DFT results

Task: estimate the vdW-DF3-opt2 result for PdSe2 (palladium diselenide) (Pa-3).
Answer: N(E) within ~0.4 eV of EF 0.582 states/eV per atom

Q: What does PBEsol give for FeRu3P4 (C2)?
A: The N(E) within ~0.4 eV of EF is 0.530 states/eV per atom, the shear modulus (VRH average) is 49.19 GPa, the Young's modulus (Voigt–Reuss–Hill average) is 137.4 GPa, the highest Γ-point phonon frequency of the simulation cell is 417.8 1/cm, the Poisson's ratio (Hill) is 0.396 and the polycrystalline longitudinal sound velocity is 6.069 km/s.

Task: estimate the PBEsol result for a V_Se^0 center in a sheet of ZrSeTe (36-atom cell).
Answer: calculated energy gap between occupied and unoccupied states 0.000 eV

Task: estimate the LDA result for a sheet of FeRhSe2 (P-4m2) (3 layers).
Answer: electron work function 4.3 eV

Q: What does LDA give for a Ni_Au center in auricupride (AuCu3) (1 in 8) (remark: doubtful: it includes the strain energy of another functional's geometry)?
A: The substitution energy is 0.2 eV.

Task: estimate the r2SCAN result for a V_As^0 center (site 2 of 5) in In8P3As5 (P3m1) (48-atom cell, from the pure elements) (remark: doubtful).
Answer: formation enthalpy 2.7 eV

Q: What does LDA give for Pb2Ti4O9Cl2 (C2/m)?
A: The ΔHf is -2.9 eV/atom.

Task: estimate the PET-MAD-S 1.6 (machine-learned potential) result for ScZr3In3 (P6_3/m) (remark: without LO-TO splitting).
Answer: ω_max(Γ) 189 1/cm

Q: What does r²SCAN+D3(BJ) give for InGaSe3 (Cmc2_1)?
A: The cell volume per atom is 26 Å³ per atom.

Q: What does PBEsol give for BaCa3Pd2O6 (C2) (remark: doubtful: the cell and its end members may not have kept one structure)?
A: The ΔH_mix relative to Ba2PdO3 (Immm) and Ca2PdO3 (Immm) is 35.06 meV/atom.

Task: estimate the LDA result for Al substituting for Si (9-fold site) in Zr5Si3 (Fmmm) (1 in 12).
Answer: N(E) within ~0.4 eV of EF 0.980 states/eV per atom

Task: estimate the PET-OMat-S (machine-learned potential) result for CrTiZrN3 (I4mm).
Answer: ΔHf -1.3 eV/atom

Task: estimate the r²SCAN0 result for a Ga_Sn center (site 2 of 2) in MgGeSn2O6 (R3) (1 in 8) (remark: doubtful).
Answer: calculated largest energy gap near the Fermi level 2.356 eV

Q: What does r²SCAN+rVV10 give for a Zn_Sb^0 center in CsTlZn2Sb2 (P-3m1) (24-atom cell) (remark: doubtful: the moment doesn't fit the electron count, so bands are partly filled on this k-mesh)?
A: The total spin magnetic moment of the cell is 0.889 Bohr magnetons and the maximum site-projected spin moment is 0.088 Bohr magnetons.

Q: What does PET-OMat-S (machine-learned potential) give for a neutral H interstitial in Cs2HfBrI5 (I4mm) (36-atom cell, from the pure elements)?
A: The formation enthalpy is 1.5 eV.

Q: What does r²SCAN+SOC give for a Mg_Ag center in YPtAg2 (I4/mmm) (1 in 18) (remark: doubtful: it includes the strain energy of another functional's geometry)?
A: The substitution energy is -0.2 eV.

Q: What does AM05 give for the (11-20) facet of Ni2In3 (P-3m1) (4.4 Å film)?
A: The calculated energy band gap is 0.0 eV.

Q: What does r2SCAN give for Lu2MnSe4 (I4_1/amd)?
A: The calculated largest energy gap near the Fermi level is 1.159 eV and the calculated energy gap between occupied and unoccupied states is 1.159 eV.

Q: What does PET-OMat-S (machine-learned potential) give for InGeTe2 (R-3m)?
A: The ΔHf is -0.2 eV/atom.

Task: estimate the HSE06 result for the (110) facet of CoAsO4 (Imma) (10.0 Å film).
Answer: average nearest-neighbor distance 1.802 Å, extent of the slab's atomic coordinates along the surface normal 8.336 Å and shortest interatomic distance d_min 1.711 Å

Task: estimate the DD-PBE0 result for a V_Se^0 center (4-fold site) in NaAlSe2 (C2/m) (32-atom cell).
Answer: calculated largest energy gap near the Fermi level 3.748 eV and calculated energy gap between occupied and unoccupied states 3.748 eV

Q: What does MACE-MPA-0 (machine-learned potential) give for the (11-20) facet of VGe2 (vanadium digermanide) (P6_222) (4.0 Å film)?
A: The γ_surf is 1.1 J/m^2.

Task: estimate the BLYP result for CoAlF6 (R-3).
Answer: N(E) within ~0.4 eV of EF 0.481 states/eV per atom, spin polarisation near the Fermi level -98.84 % and maximum site-projected spin moment 3.135 Bohr magnetons

Task: estimate the PBEsol result for the (100) surface of W5Mo (C2/m) (9.5 Å film) (remark: doubtful: this method may have relaxed the cell to another structure than the given one).
Answer: N(E) within ~0.2 eV of EF 1.019 states/eV per atom